At the r2SCAN ΔSCF on r2SCAN+rVV10 geometries level, a C atom (in a molecule with no bond to the surface; bonded to H, O and C) of intact adsorbed butanal on SiO2(101) (α-cristobalite, single SiOH: 4.9 nm⁻²) (adsorbate coverage of 0.61 per nm²) (remark: not checked against measurements; at best metastable, as a reacted form is lower; less sure, as electrons probably drifted into a level that the hole pulls down) shows a core-level C 1s binding-energy shift (relative to C bonded to H, O and C in gaseous butanal) of 0.31 eV and a final-state (screening) part of the C 1s shift (relative to C bonded to H, O and C in gaseous butanal) of -0.96 eV.